DFT results

rutile (TiO2), chromium substituting for titanium (Cr(Ti)), charge 0, spin 1, about C2 symmetry, nucleus: Cr with 6 O at 1.76 to 2.08 Å, part of the defect and with the most spin / r²SCAN on HSE06 geometries (remark: not checked against measurements) / nuclear quadrupole coupling e²qQ/h of ⁵³Cr: 27.5 MHz
rutile SnO2 (P42/mnm), chromium substituting for tin (Cr(Sn)), charge -1, spin 3/2, about D2h symmetry, nucleus: Cr with 6 O at 2.02 to 2.03 Å, part of the defect and with the most spin / r²SCAN on HSE06 geometries (remark: not checked against measurements) / nuclear quadrupole coupling e²qQ/h of ⁵³Cr: -4.55 MHz